DFT results

Compound & Functional & Remark & Result \\
\hline
CdSiAs$_2$(101) [I$\bar{4}$2d] deposited on AgAlO$_2$(10$\bar{1}$0) [P6$_3$/mmc] & r²SCAN+rVV10 with HSE06 band edges & - & valence offset (film less substrate) 1.17 eV; conduction offset (film less substrate) -0.258 eV \\
Zn(0001) [P6$_3$/mmc]/Rb$_2$Te(111) [Fm$\bar{3}$m] interface & r²SCAN+rVV10 & - & shortest distance across 3.01 Å; interface dipole 2.48 eV \\
Cr on amorphous Al2O3 & r2SCAN & a learned potential made the glass; this method failed a lab check: effective work function on HfO₂ & effective work function 4.19 eV \\
P63mc InN(10-10) on P-3m1 La2O3(01-11), fit 3 & r²SCAN+rVV10 with HSE06 band edges & - & valence offset (film less substrate) 0.971 eV; conduction offset (film less substrate) -3.62 eV \\